Q: What does r2SCAN+rVV10 give for C14H22O8P2S2 [P-1]?
A: The carbon 2p occupation number per atom is 3.0, the occupied C 2p band center relative to the valence band maximum is -4.66 eV, the hydrogen 1s occupation number per atom is 0.6, the occupied H 1s band center relative to the valence band maximum is -5.69 eV, the phosphorus 3p occupation number per atom is 1.3 and the occupied P 3p band center relative to the valence band maximum is -6.35 eV.

Task: estimate the r²SCAN result for MgAg2Zn2 [C2/m].
Answer: silver 4d occupation number per atom 9.9, mean energy of the filled silver 4d states measured from the Fermi level -5.52 eV, zinc 3d occupation number per atom 10 and mean energy of the filled zinc 3d states measured from the Fermi level -7.82 eV

Task: estimate the r²SCAN result for LiZnInF6 [P4_2nm].
Answer: zinc 3d occupation number per atom 10, occupied Zn 3d band center relative to the valence band maximum -2.44 eV, indium 5s occupation number per atom 0.4, occupied In 5s band center relative to the valence band maximum -4.76 eV, indium 5p occupation number per atom 0.5 and occupied In 5p band center relative to the valence band maximum -3.15 eV

Task: estimate the r2SCAN+U result for NH4NiGa2(PO4)3·2H2O [C2/c].
Answer: gallium 4s occupation number per atom 0.5, occupied Ga 4s band center relative to the valence band maximum -7.65 eV, gallium 4p occupation number per atom 0.8, occupied Ga 4p band center relative to the valence band maximum -5.25 eV, phosphorus 3p occupation number per atom 1.1 and occupied P 3p band center relative to the valence band maximum -5.17 eV

Task: estimate the r²SCAN result for La4Ga2Si5 [P2/m].
Answer: gallium 4p occupation number per atom 2.2, mean energy of the filled gallium 4p states measured from the Fermi level -2.96 eV, silicon 3p occupation number per atom 2.8 and mean energy of the filled silicon 3p states measured from the Fermi level -2.65 eV

Task: estimate the r²SCAN result for TaGaAl2 [I4/mmm].
Answer: aluminum 3p occupation number per atom 2.1 and mean energy of the filled aluminum 3p states measured from the Fermi level -4.24 eV

Task: estimate the r²SCAN result for Cs2VOF5 [I4mm].
Answer: cesium 5p occupation number per atom 6.0, occupied Cs 5p band center relative to the valence band maximum -4.50 eV, vanadium 3d occupation number per atom 2.7, occupied V 3d band center relative to the valence band maximum -2.98 eV, oxygen 2p occupation number per atom 4.6 and occupied O 2p band center relative to the valence band maximum -1.06 eV

Q: What does r²SCAN give for Cs4PbU3O12 [Im-3m]?
A: The cesium 5p occupation number per atom is 5.9, the occupied Cs 5p band center relative to the valence band maximum is -6.29 eV, the lead 6s occupation number per atom is 1.8, the occupied Pb 6s band center relative to the valence band maximum is -5.65 eV, the lead 6p occupation number per atom is 0.9 and the occupied Pb 6p band center relative to the valence band maximum is -3.31 eV.

Q: What does r2SCAN+rVV10 give for Y4GeSb2Se [P2/m]?
A: The yttrium 4d occupation number per atom is 2.0, the mean energy of the filled yttrium 4d states measured from the Fermi level is -2.61 eV, the germanium 4s occupation number per atom is 1.4, the mean energy of the filled germanium 4s states measured from the Fermi level is -7.87 eV, the germanium 4p occupation number per atom is 3.3 and the mean energy of the filled germanium 4p states measured from the Fermi level is -1.45 eV.

Q: What does r2SCAN+rVV10 give for C12H16Cl2O2 [P2_1/c]?
A: The chlorine 3p occupation number per atom is 5.1 and the occupied Cl 3p band center relative to the valence band maximum is -3.31 eV.

Q: What does r²SCAN give for antiperovskite Mg3AsN [Pm-3m]?
A: The arsenic 4s occupation number per atom is 1.8, the occupied As 4s band center relative to the valence band maximum is -10.35 eV, the arsenic 4p occupation number per atom is 5.0, the occupied As 4p band center relative to the valence band maximum is -2.12 eV, the nitrogen 2p occupation number per atom is 5.1 and the occupied N 2p band center relative to the valence band maximum is -3.02 eV.

Q: What does r²SCAN give for SrNiCuGa [R3m]?
A: The nickel 3d occupation number per atom is 9.0, the mean energy of the filled nickel 3d states measured from the Fermi level is -1.63 eV, the copper 3d occupation number per atom is 9.7, the mean energy of the filled copper 3d states measured from the Fermi level is -3.33 eV, the gallium 4s occupation number per atom is 1.4 and the mean energy of the filled gallium 4s states measured from the Fermi level is -6.87 eV.